DFT results

Within HISS, Sn at the Sb position in La3Mn2Sb3O14 (#166) (1 out of 6) is found to have a net spin moment of the cell of 19 μB. The (100) surface of Ca2Rh2Sb (C2/c) (14.4 Å film) was studied in HSE06 hybrid DFT, where its calculated band gap equals 0.00 eV.